Computed values

a free-standing rock-salt (Fm-3m) MgO(100) slab with 8 cation layers (2×2 in-plane cell, uptake of 5 H2O per face per 35 Å²) was studied in r2SCAN+rVV10 (remark: not checked against measurements), where its avg. bond length of surface O (CN = 5) equals 2.06 Å, its Bader partial charge averaged over surface oxygen atoms bridging 5 cations equals -1.65 e, its average Bader charge of surface OH not bonded to any cation equals -0.72 e, its average M–OH bond length for surface OH coordinated to 5 cations equals 2.20 Å, its mean net Bader charge of OH bridging 5 cations at the surface equals -0.88 e and its mean d(M–H2O) for surface H2O bonded to 1 cation equals 2.17 Å.